Computed values

PBE predicts that Rb3AuGe4 [Pmmn] has a density ρ of 4.47 g/cm^3, a signed distance to the hull of all other phases (positive above) of -62 meV/atom and an E_coh per atom of 2.81 eV atom⁻¹.